PBEsol run on Cs3RbMg4Bi4 in I4mm, No. 107 finished: hole mass (harmonic mean over directions) = 0.392 m_e, shear modulus (Hill average) = 10.99 GPa, Young's modulus (Hill average) = 27.27 GPa, highest zone-centre vibration of the computed cell = 238.2 cm⁻¹, energy of mixing from CsMgBi and RbMgBi in the P4/nmm structure = 1.339 meV/atom, Poisson's ratio (Hill average) = 0.241
PBEsol run on Cu4Mg2SiGeS8 in Pm finished: hole mass (harmonic mean over directions) = 0.616 m_e, shear modulus (Hill average) = 28.63 GPa, Young's modulus (Hill average) = 76.75 GPa, Poisson's ratio (Hill average) = 0.341, longitudinal speed of sound in a polycrystal = 5.673 km/s
PBEsol run on LiZrNO in P-6m2, No. 187 finished: hole mass (harmonic mean over directions) = 1.238 m_e, shear modulus (Hill average) = 64.30 GPa, Young's modulus (Hill average) = 171.0 GPa, elastic constant C11 = 223.3 GPa, elastic constant C12 = 176.0 GPa
HLE16 run on CsRbNa2ZrTiO6 in Amm2, No. 38 (remark: doubtful) finished: hole mass (harmonic mean over directions) = 2.402 m_e
optPBE-vdW run on PSF3 in Pmn21, No. 31 finished: hole mass (harmonic mean over directions) = 2.160 m_e, shear modulus (Hill average) = 5.92 GPa, Young's modulus (Hill average) = 14.81 GPa, Poisson's ratio (Hill average) = 0.250
PBEsol run on K4H4Te3S in P1, No. 1 finished: hole mass (harmonic mean over directions) = 1.238 m_e, shear modulus (Hill average) = 5.86 GPa, Young's modulus (Hill average) = 15.55 GPa, highest zone-centre vibration of the computed cell = 3983 cm⁻¹, energy of mixing from KHTe and KHS in the P1 structure = 10.79 meV/atom, Poisson's ratio (Hill average) = 0.327
GAM run on Li2LaInO4 in I-42m, No. 121 finished: hole mass (harmonic mean over directions) = 2.048 m_e, shear modulus (Hill average) = 29.56 GPa, Young's modulus (Hill average) = 77.49 GPa, elastic constant C11 = 181.1 GPa, elastic constant C12 = 55.81 GPa
LDA run on Sn2Cd2SeTe3 in Pm, No. 6 finished: hole mass (harmonic mean over directions) = 0.542 m_e